Calculated properties

Na2Pd3Se4 (Fddd, No. 70) by r²SCAN (remark: doubtful) => electron effective mass 0.50 m0
Sc2InAlN4 (Cmmm), +2% uniaxial strain along [100] by GW (G₀W₀@PBE) => theoretical direct gap Eg,dir 1.755 eV